Calculated properties

Task: estimate the HSE result for yttrium-site aluminum in bixbyite Y₂O₃ (charge -1, spin 1/2, on the Y site with 6 O at a mean 2.28 Å, about C1 symmetry, nucleus: Y with 6 O at 2.22 to 2.47 Å, 3.77 Å from the atom with the most spin) (remark: hardly checked against measurements for such a metal; the orbital term is left out, and may be large; the isotropic part lacks core polarization).
Answer: ⁸⁹Y HFC principal value (smallest in magnitude) -44.0 MHz, yttrium-89 principal hyperfine coupling of intermediate magnitude -45.7 MHz and largest-magnitude principal component of A(⁸⁹Y) -57.7 MHz